First-principles data

At the rev-vdW-DF2 level, CH3C(C)C(CH)CH2* dissociation to CH3C(C)C(C)CH2* + H* at the (10-15) surface of ruthenium (remark: not checked against measurements) shows an energy of reaction with all species adsorbed separately of -0.82 eV.